1. NbMoTiVSi4 (Pmm2), 2 + 2 superlattice: DFT-r2SCAN density of states within about 0.4 eV of the Fermi level 0.520 states/eV per atom
2. GaSe, free-standing 2D crystal, bilayer, 180° twist, Se on top of Se: PBE+D3(BJ) binding energy of the two layers 0.197 J/m²
3. Al2Ga2N2PAs (No. 6), SL with (m, n) = (1, 1): DFT-PBEsol mean distance from Ga to its nearest neighbour 2.044 Å, mean distance from Al to its nearest neighbour 1.961 Å
4. GeSb2S4, free-standing 2D crystal, parallel bilayer, S-on-Sb stacking: rev-vdW-DF2 (remark: doubtful) work function 4.92 eV
5. SnSe2, free-standing 2D crystal: DFT-r2SCAN ionization potential 6.29 eV
6. Ga3AlN2SbP (No. 6), SL with (m, n) = (2, 2): DFT (LDA) calculated band gap 0.00 eV
7. AlGaN2 (No. 156), SL with (m, n) = (2, 2): HSE06@PBE calculated band gap 4.08 eV
8. Cd2Zn2TeSe2S (No. 160), SL with (m, n) = (2, 2): DFT-PBEsol volume 25.9 Å³ per atom
9. GaS, free-standing 2D crystal: PET-MAD-S 1.6+D3(BJ) (machine-learned potential) formation energy -0.79 eV per atom
10. TaNb3N4 (No. 25): LAK density of states within about 0.4 eV of the Fermi level 0.160 states/eV per atom
11. cubic SrTiO3: r2SCANh calculated band gap 2.98 eV [measured: band gap = 3.2 eV (cubic perovskite)]
12. CaSrSi (No. 62): optB88-vdW calculated band gap 0.31 eV
13. SnPbS2 (No. 11), SL with (m, n) = (4, 4): rev-vdW-DF2 mean electron effective mass 0.26 electron masses
14. anatase-type SnO2 (No. 141): DFT-PBEsol density 6.050 g/cm³, mean distance to the nearest neighbour 2.065 Å, lattice constant a 4.015 Å, lattice constant c 10.26 Å, mean distance from Sn to its 6 nearest neighbours 2.071 Å [measured: SnO2 (cassiterite, P42/mnm): density = 6.993 g/cm³]
15. Zn4SeSTe2 (P3m1), 1 + 1 superlattice: PET-OMat-S (machine-learned potential) elastic constant C44 18.71 GPa
16. VTeSe, free-standing 2D crystal, two stacked monolayers, same orientation, selenium over hollow sites: DFT-PBE (remark: doubtful) density of states within about 0.2 eV of the Fermi level 0.378 states/eV per atom, spin polarisation near the Fermi level -21.01 %
17. MoS2, free-standing 2D crystal, two stacked monolayers, same orientation, sulfur over hollow sites: rev-vdW-DF2 (remark: doubtful) electron affinity 4.37 eV
18. CuPt-type InAlP2: DFT-PBEsol lattice constant a 4.010 Å, lattice constant c 19.66 Å, density 3.708 g/cm³, mean distance to the nearest neighbour 2.408 Å, mean distance from In to its 4 nearest neighbours 2.511 Å
19. GaInAsSb (No. 160): DFT-PBE calculated band gap 0.00 eV
20. Ti2InN (P63/mmc): DFT-r2SCAN lattice constant a 3.073 Å, lattice constant c 14.04 Å, density 6.495 g/cm³, mean distance to the nearest neighbour 2.318 Å, mean distance from In to its 12 nearest neighbours 3.024 Å [measured: a = 3.07, c = 13.97 Å (hexagonal), density = 6.54 g/cm³ (hexagonal, X-ray density)]
21. Ni3Sn2BiSb (No. 8), SL with (m, n) = (1, 1): DFT-PBEsol density 9.619 g/cm³, mean distance to the nearest neighbour 2.592 Å, lattice constant a 12.26 Å, lattice constant b 4.057 Å, lattice constant c 5.365 Å, β of the conventional cell 105.7 °
22. FeZnSb2 (No. 164): PET-OMat-S (machine-learned potential) volume 19.6 Å³ per atom
23. CdZnSeS (R3m): SevenNet-l3i5+D3(BJ) (machine-learned potential) formation energy -0.64 eV per atom
24. PdPtGeSi (No. 6), SL with (m, n) = (1, 1): DFT (LDA) density of states within about 0.4 eV of the Fermi level 0.260 states/eV per atom